DFT results

When Hf9In2Al (P4/mmm) is calculated with OFR2, the density of states N(E) averaged over approximately EF ± 0.4 eV is 0.846 states/eV per atom.

When hexagonal digallium trisulfide is calculated with SCAN0, the calculated widest band gap in the vicinity of the Fermi level is 3.884 eV and the calculated energy of the lowest unoccupied state relative to the highest occupied state is 3.884 eV. Measurements on Ga2S3 (Cc) find a band gap of 3.2 eV.